First-principles data

Q: What does r2SCAN give for the (101) surface of Al2GeSe [I-42d] (ending in half a plane of Al over Ge, from the bulk band edges)?
A: The E$_{vac}$ − E$_{VBM}$ is 5.19 eV.

Q: What does r²SCAN with HSE06 band edges give for the Ta self-interstitial in lithiowodginite (LiTa$_{3}$O$_{8}$) (remark: further charges may be stable)?
A: The number of unpaired electrons in the +5 charge state is 0.00, the number of unpaired electrons in the +3 charge state is 0.00, the number of unpaired electrons in the +2 charge state is 1 and the number of unpaired electrons in the +1 charge state is 0.00.

Task: estimate the r²SCAN+U+rVV10 result for the (10-13) surface of CdI2-type VI$_{2}$ (top layer I, then I, V and I).
Answer: surface energy σ 0.33 J m-2

Task: estimate the r²SCAN+rVV10 with HSE06 band edges result for substitutional Sm on the Zn site in Zn$_{2}$Sn$_{2}$As$_{3}$P [C2, monoclinic] (in the growth limit that most favours this defect).
Answer: defect formation energy E^f for a mid-gap Fermi level 2.28 eV